| crystal | space group | method | result |
|---|---|---|---|
| ordered GaAs$_{0.875}$P$_{0.125}$ | F-43m | r²SCAN | explicit (electron-phonon) part of the temperature derivative of the energy gap at room temperature -0.27 meV/K; fixed-lattice el-ph contribution to ΔE$_{g}$(ZPR) -38 meV; electron-phonon renormalization of the band gap at room temperature (fixed lattice) -98 meV |
| 3R-MoSe$_{2}$ | - | r²SCAN | explicit (electron-phonon) part of the temperature derivative of the energy gap at room temperature -0.20 meV/K; fixed-lattice el-ph contribution to ΔE$_{g}$(ZPR) -32 meV; electron-phonon renormalization of the band gap at room temperature (fixed lattice) -73 meV |
| ordered Cd$_{0.75}$Zn$_{0.25}$Se | P-43m | r²SCAN | explicit (electron-phonon) part of the temperature derivative of the energy gap at room temperature -0.29 meV/K; fixed-lattice el-ph contribution to ΔE$_{g}$(ZPR) -53 meV; electron-phonon renormalization of the band gap at room temperature (fixed lattice) -119 meV |
| Cu$_{3}$TaTe$_{4}$ | P-43m | r²SCAN | temperature coefficient of the band gap at room temperature -0.19 meV/K; band gap ZPR -14 meV; ΔE$_{g}$ at room temperature relative to the static-lattice gap -58 meV; temperature-induced bandgap shift from 0 K to 300 K -44 meV; average electronic dielectric constant 8.80 |
| CaSc2O4 | Pnma | r²SCAN | explicit (electron-phonon) part of the temperature derivative of the energy gap at room temperature -0.32 meV/K; fixed-lattice el-ph contribution to ΔE$_{g}$(ZPR) -470 meV; electron-phonon renormalization of the band gap at room temperature (fixed lattice) -507 meV |
| La$_{3}$CuSiSe$_{7}$ | P6$_{3}$ | r²SCAN | temperature coefficient of the band gap at room temperature -0.39 meV/K; band gap ZPR -89 meV; ΔE$_{g}$ at room temperature relative to the static-lattice gap -170 meV; temperature-induced bandgap shift from 0 K to 300 K -81 meV; average electronic dielectric constant 7.60 |
| B-Nb$_{2}$O$_{5}$ | C2/c | r²SCAN | explicit (electron-phonon) part of the temperature derivative of the energy gap at room temperature -0.43 meV/K; fixed-lattice el-ph contribution to ΔE$_{g}$(ZPR) -486 meV; electron-phonon renormalization of the band gap at room temperature (fixed lattice) -554 meV |
| zircon-type ScPO$_{4}$ | I4$_{1}$/amd | r²SCAN | explicit (electron-phonon) part of the temperature derivative of the energy gap at room temperature -0.58 meV/K; fixed-lattice el-ph contribution to ΔE$_{g}$(ZPR) -716 meV; electron-phonon renormalization of the band gap at room temperature (fixed lattice) -796 meV |
| tetragonal BaMoO$_{4}$ | - | r²SCAN | explicit (electron-phonon) part of the temperature derivative of the energy gap at room temperature -1.51 meV/K; fixed-lattice el-ph contribution to ΔE$_{g}$(ZPR) -682 meV; electron-phonon renormalization of the band gap at room temperature (fixed lattice) -973 meV |
| CaCu$_{2}$S$_{2}$ | P-3m1 | r²SCAN | temperature coefficient of the band gap at room temperature -0.36 meV/K; band gap ZPR -104 meV; ΔE$_{g}$ at room temperature relative to the static-lattice gap -163 meV; temperature-induced bandgap shift from 0 K to 300 K -59 meV; average electronic dielectric constant 7.40 |
| clinopyroxene ZnSiO$_{3}$ | C2/c | r²SCAN | temperature coefficient of the band gap at room temperature -0.94 meV/K; band gap ZPR -583 meV; ΔE$_{g}$ at room temperature relative to the static-lattice gap -744 meV; temperature-induced bandgap shift from 0 K to 300 K -161 meV; average electronic dielectric constant 3.10 |
| CuBe2GaTe4 | I-42m | r²SCAN | dE_g/dT due to thermal expansion at room temperature 0.02 meV/K; zero-point lattice expansion (ZPLE) contribution to the band gap ZPR 6 meV; thermal expansion contribution to the band gap renormalization at room temperature (including zero-point expansion) 9 meV |
| β-Si$_{3}$N$_{4}$ | P6$_{3}$/m | r²SCAN | dE_g/dT due to thermal expansion at room temperature -0.02 meV/K; zero-point lattice expansion (ZPLE) contribution to the band gap ZPR -30 meV; thermal expansion contribution to the band gap renormalization at room temperature (including zero-point expansion) -32 meV |
| Ag3AuSe2 | I4132 | r²SCAN | explicit (electron-phonon) part of the temperature derivative of the energy gap at room temperature -0.17 meV/K; fixed-lattice el-ph contribution to ΔE$_{g}$(ZPR) -30 meV; electron-phonon renormalization of the band gap at room temperature (fixed lattice) -69 meV |
| FeAl$_{3}$ | P4$_{2}$/mnm | r²SCAN | dE_g/dT due to thermal expansion at room temperature 0.05 meV/K; zero-point lattice expansion (ZPLE) contribution to the band gap ZPR 11 meV; thermal expansion contribution to the band gap renormalization at room temperature (including zero-point expansion) 19 meV |
| ordered In$_{0.5}$Ga$_{0.5}$As | I-42d | r²SCAN | explicit (electron-phonon) part of the temperature derivative of the energy gap at room temperature -0.19 meV/K; fixed-lattice el-ph contribution to ΔE$_{g}$(ZPR) -26 meV; electron-phonon renormalization of the band gap at room temperature (fixed lattice) -68 meV |